Task: estimate the GGA-PBE result for the (0001) surface of hcp Ag (P63/mmc) (14.5 Å film).
Answer: density of states within about 0.2 eV of the Fermi level 0.306 states/eV per atom

Task: estimate the revPBE result for the (10-10) surface of Pd2Si (P-62m) (16.8 Å film).
Answer: density of states within about 0.2 eV of the Fermi level 0.229 states/eV per atom

Q: What does RPBE give for the (001) face of Ta$_2$NbC$_3$ (#71) (19.0 Å thick film)?
A: The density of states within about 0.2 eV of the Fermi level is 0.374 states/eV per atom.

Task: estimate the GGA-PBE result for the (11-20) surface of ZrNbN2 (P-6m2) (9.2 Å film).
Answer: density of states within about 0.2 eV of the Fermi level 0.561 states/eV per atom

Q: What does DFT-LDA give for the (100) face of ordered FeSe$_{0.5}$Te$_{0.5}$ (#59) (5.8 Å thick film)?
A: The density of states within about 0.2 eV of the Fermi level is 1.159 states/eV per atom, the spin polarisation near the Fermi level is -43.69 % and the largest spin moment on one atom is 1.432 μB.

Task: estimate the GGA-PBE result for the (11-20) surface of NbTiN2 (P3m1) (4.8 Å film) (remark: doubtful).
Answer: density of states within about 0.2 eV of the Fermi level 0.292 states/eV per atom

Task: estimate the PBEsol+D3 result for a thin (110)-oriented layer of BeAlB (≈9 Å thick, Al → Mg substitution at the outermost Al sites) (remark: doubtful).
Answer: density of states within about 0.2 eV of the Fermi level 0.280 states/eV per atom

Q: What does GGA-PBEsol give for an atomically thin sheet of 3R-niobium diselenide (3 layers thick)?
A: The density of states within about 0.2 eV of the Fermi level is 0.867 states/eV per atom.

Task: estimate the PBE+D3(BJ) result for an atomically thin sheet of ordered MnSe$_{0.75}$Te$_{0.25}$ (#38) (2 layers thick).
Answer: density of states within about 0.2 eV of the Fermi level 0.546 states/eV per atom, spin polarisation near the Fermi level 43.71 % and largest spin moment on one atom 1.596 μB

Task: estimate the GGA-PBEsol result for ordered W$_{0.5}$Mo$_{0.5}$N (#44).
Answer: density of states within about 0.2 eV of the Fermi level 0.516 states/eV per atom and mean Fermi velocity 5.923 10⁵ m/s

Task: estimate the PBE+D3 result for the (010) face of CuZnS$_2$ (#26) (19.5 Å thick film).
Answer: density of states within about 0.2 eV of the Fermi level 0.694 states/eV per atom

Q: What does PBE+D3(BJ) give for an atomically thin sheet of 3R-niobium disulfide (2 layers thick)?
A: The density of states within about 0.2 eV of the Fermi level is 0.850 states/eV per atom.

Q: What does GGA-PBE give for the (100) face of TiTaN (#65) (14.0 Å thick film)?
A: The density of states within about 0.2 eV of the Fermi level is 0.710 states/eV per atom.

Q: What does DFT-LDA give for the (001) face of MgCuAl$_2$ (#63) (3.5 Å thick film)?
A: The density of states within about 0.2 eV of the Fermi level is 0.791 states/eV per atom.

Q: What does GGA-PBE give for the (001) face of Ni$_3$Sn$_2$Sb$_2$ (#12) (10.4 Å thick film) (remark: doubtful: the k-mesh, or the interpolation on it, may be too coarse)?
A: The density of states within about 0.2 eV of the Fermi level is 0.532 states/eV per atom.

Task: estimate the GGA-PBE result for a thin (100)-oriented layer of tungsten phosphide (≈11 Å thick, P → Sb substitution at the outermost P sites).
Answer: density of states within about 0.2 eV of the Fermi level 0.419 states/eV per atom

Q: What does GGA-PBEsol give for the (110) face of L21 MnNi$_2$Al (6.1 Å thick film)?
A: The density of states within about 0.2 eV of the Fermi level is 0.626 states/eV per atom, the spin polarisation near the Fermi level is -21.69 % and the largest spin moment on one atom is 3.556 μB.

Q: What does r²SCAN give for the (101) face of C16 Zr$_2$Fe (4.2 Å thick film)?
A: The density of states within about 0.2 eV of the Fermi level is 1.158 states/eV per atom.

Task: estimate the DFT-LDA result for HgSnN$_2$ (#156).
Answer: density of states within about 0.2 eV of the Fermi level 0.253 states/eV per atom and mean Fermi velocity 1.753 10⁵ m/s

Task: estimate the r²SCAN result for the (110) face of L21 NbRu$_2$Al (8.7 Å thick film).
Answer: density of states within about 0.2 eV of the Fermi level 0.522 states/eV per atom

Task: estimate the GGA-PBE result for the (100) face of CuZnAl$_4$ (#97) (12.4 Å thick film).
Answer: density of states within about 0.2 eV of the Fermi level 0.405 states/eV per atom

Task: estimate the GGA-PBEsol result for the (110) surface of CoPdNi (I4mm) (5.5 Å film).
Answer: density of states within about 0.2 eV of the Fermi level 1.381 states/eV per atom, spin polarisation near the Fermi level -77.61 % and largest spin moment on one atom 1.977 μB

Q: What does GGA-PBE give for the (111) face of L12 TiPd$_3$ (4.5 Å thick film)?
A: The density of states within about 0.2 eV of the Fermi level is 0.908 states/eV per atom.

Task: estimate the GGA-PBEsol result for the (100) surface of orthorhombic PtSi (Pnma) (5.6 Å film).
Answer: density of states within about 0.2 eV of the Fermi level 0.617 states/eV per atom